formula & symmetry & case & functional & remark & result \\
\hline
ordered Hf$_{0.5}$Zr$_{0.5}$O$_{2}$ & Pc, No. 7 & oxygen–zirconium divacancy (VO–VZr), polar orthorhombic phase, Hf and Zr in alternate (001) planes, charge -2, on the O site with 2 Zr at 2.04 to 2.16 Å and 1 Hf at 2.13 Å, atom: O with 2 Hf at 2.06 to 2.08 Å and 1 Zr at 2.12 Å, 2.3 Å from the defect & r2SCAN ΔSCF & such values missed their lab check & core-level O 1s binding-energy shift (relative to the same site in the perfect crystal) -1.12 eV; core-level O 1s binding-energy shift (relative to the mean over O's sites in the perfect crystal) -0.90 eV; initial-state part of the O 1s shift (relative to the same site in the perfect crystal) -1.08 eV; final-state (screening) part of the O 1s shift (relative to the same site in the perfect crystal) -0.04 eV \\
bare Pt(111) & - & HfCl4 adsorbed on a full inhibitor layer of bis(dimethylamino)dimethylsilane (bound by SiMe2(NMe2)2 → SiC6H17N2* + ½ H2; 1.2 per nm²), 1.67 nm² cell & transition-state theory on r2SCAN+rVV10 & not checked against measurements; with estimated vibrations & Arrhenius activation energy of molecular desorption (250 °C) 2.77 eV; log10 of the prefactor of molecular desorption in s⁻¹ (250 °C) 17.2; log10 of the rate constant of molecular desorption in s⁻¹ (150 °C) -15.8; log10 of the rate constant of molecular desorption in s⁻¹ (250 °C) -9.5; log10 of the rate constant of molecular desorption in s⁻¹ (350 °C) -5.2 \\
bare monoclinic ZrO$_{2}$($\bar{1}$11) & - & reaction HfCl4 → HfCl3* + Cl* (dissociative adsorption), surface cell area 1.33 nm² & rev-vdW-DF2//r2SCAN+rVV10 & not checked against measurements & adsorption energy before reaction (negative if bound) -2.88 eV; reaction energy (from the separated reactants to the product) -2.56 eV; reaction energy (from the separated reactants to the product, at the best site found) -2.90 eV \\
an O vacancy near the interface of SiO2 on Si(001) (model 2) & - & 0.3 Å into the amorphous SiO2 from interface 1, total charge +1, reaction: among the atoms of Si-H-Si, a step that breaks Si-H and forms Si-Si and O-H & HSE06 + transition-state theory with a kT/h prefactor & one path at one site in one model; a more direct path may be much lower; not checked against measurements & log10 of the zero-point-corrected forward rate per second (at 125 °C) -17.8; log10 of the zero-point-corrected forward rate per second (at 400 °C) -5.0; log10 of the zero-point-corrected reverse rate per second (at 125 °C) -5.8; log10 of the zero-point-corrected reverse rate per second (at 400 °C) 2.1 \\